DFT results

(10-10) hexagonal Pr3WO9B surface (P6_3, hexagonal), top layer 2 O, then O by DFT (r2SCAN) → O surface-atom displacement along the outward normal, referenced to the slab center -0.02 Å
trigonal Fr3LuP2O8 (P-3m1, trigonal), point defect H_{i}, in the growth that favours it most by r²SCAN with HSE06 band edges → formation energy with the Fermi level at midgap 1.33 eV